Computed values

PBEsol + Landauer transport gives the IrAl(110)/O/IrAl(110) sandwich (CsCl-type IrAl, 15.8 O atoms per nm²) (bottom layer named first, in-plane close-packed directions parallel) (remark: the same calculation in r2SCAN missed its lab check on sharp joins of pure metals; an idealized interface; a lower structure may exist) a resistance-area product of 118 fΩ m², a mean electron reflection probability of 97.4 % and a ballistic Landauer conductance per unit area of 0.008243 ×10¹⁵ S/m².
DFT-r2SCAN gives BaZrO3 (space group Pm-3m) (cubic perovskite, uniaxial tension along [100], lateral stresses relaxed) (remark: past the first instability in r2SCAN) a Zr-O bond length (most elongated bond of this type) under a tensile strain of 20% of 2.523 angstrom, a Zr-O bond length (most elongated bond of this type) under a tensile strain of 22.5% of 2.576 angstrom, a Zr-O bond length (most elongated bond of this type) under a tensile strain of 25% of 2.628 angstrom and a Zr-O bond length (most elongated bond of this type) under a tensile strain of 27.5% of 2.681 angstrom.